Calculations on triclinic As2 Ca2 O7 [P-1, No. 2] with derived from HSE06, and from the study of self-trapping (r2SCAN, with the carrier's self-interaction removed), with any spin-orbit correction yield a theoretical band gap, with any spin-orbit shift, less the depth of the self-trapped electron's level of 2.40 eV. Calculations on trigonal yttrium hafnium nitride (YHf2N3) [P-3m1, No. 164] with PBEsol yield a volume of 12.2 Å³/atom. With HSE06, we obtain for BaMgSiO4 [P213] a theoretical least direct gap of 6.06 eV. With DD-r2SCANH with spin-orbit coupling, we obtain for tetragonal calcium lead sulfide (CaPbS2) [I41/amd, No. 141] an excess of the least direct gap over the band gap by DD-r2SCANH of 0.02 eV. With HSE06, we obtain for hexagonal potassium copper telluride (KCuTe) [P63/mmc, No. 194] a theoretical band gap of 1.61 eV. With HSE06, we obtain for triclinic Ba3 Cu2 Ge2 Li2 Mg1 S12 Si1 [P1, No. 1] a theoretical band gap of 3.20 eV. Calculations on the (001) surface of triclinic zirconium vanadium oxide (Zr11VO24) [P1, No. 1] with r2SCAN+U yield an adsorption energy of CO on a metal or metalloid ion of -0.48 eV. Calculations on orthorhombic W-Zn compound W7Zn(001) surface [Cmme, No. 67] with r2SCAN (remark: on (001), next to Zn) yield a barrier to splitting gaseous H2 in r2SCAN of 1.31 eV, a transition-state energy for splitting H2 in r2SCAN of 1.31 eV and an energy of H2's fragments side by side in r2SCAN of 0.22 eV. With r2SCAN, we obtain for orthorhombic Li-Pt-Cu compound LiPt5Cu3 [Pmmm, No. 47] a volume of 13.7 Å³/atom. With r2SCAN, we obtain for trigonal C2 Hf2 Ta1 Te1 [P-3m1, No. 164] a formation energy of -0.78 eV/atom. With r2SCAN, we obtain for tetragonal Ti-Ta-Hg-Cd compound Ti2Ta18Hg3Cd [P4mm, No. 99] a formation energy of 0.03 eV/atom. Calculations on the (0001) surface of ZrTiW2N5 [R3m] with r2SCAN yield a surface energy of 0.99 J/m2. Calculations on the (3-2-12) surface of SnGe6 [R-3] with r2SCAN+rVV10 yield a surface energy of 1.15 J/m2. Calculations on tetragonal lead thorium oxide (Pb2ThO4) [I4/mmm, No. 139] with r2SCAN+rVV10 yield a bulk modulus of 53 GPa. With r2SCAN, we obtain for tetragonal lithium tungsten oxide (Li2WO4) [I-42d, No. 122] an electron self-trapping energy of 1.17 eV, a depth of the self-trapped electron's level of 2.60 eV and a depth of the level of an electron self-trapped on W of 2.60 eV. Calculations on the (001) surface of monoclinic rhodium tin arsenide (Rh2SnAs) [P21/m, No. 11] with r2SCAN+rVV10 yield a work function of 4.52 eV. With r2SCAN+rVV10, we obtain for orthorhombic silver cadmium indium sulfide (AgCd2InS4) [Pmn21, No. 31] a formation energy of -0.67 eV/atom. Calculations on tetragonal strontium yttrium sulfide (Sr2YS3) [I4/mmm, No. 139] with r2SCAN+rVV10 yield a bulk modulus of 68 GPa. With HSE06, we obtain for tetragonal magnesium zinc oxide (Mg7Zn5O12) [P4/mmm, No. 123] a least vertical distance from the electrons' band to the next, near its edge, in HSE06, up to 5 eV of 1.67 eV. Calculations on a neutral oxygen vacancy (V_O) in trigonal barium nickel iridium oxide (Ba2NiIrO6) [P3m1, No. 156] (O-rich) with r2SCAN+U yield a formation energy of 0.71 eV. With r2SCAN, we obtain for NaTaPd6 [P4/mmm] a volume of 15.5 Å³/atom. With r2SCAN, we obtain for a neutral carbon vacancy (Vac_C) in hexagonal vanadium gallium carbide (V4GaC3) [P63/mmc, No. 194] (C-rich) a formation energy of 0.33 eV. Calculations on trigonal Al1 As2 Ga1 O8(10-11) surface [P-31m, No. 162] with HSE06, as a correction to r2SCAN+rVV10 yield an ionisation energy by HSE06 of 9.56 eV. With r2SCAN+rVV10, we obtain for tetragonal actinium copper antimonide (AcCuSb2) [P4/nmm, No. 129] a magnetic moment of 0.00 μB/atom.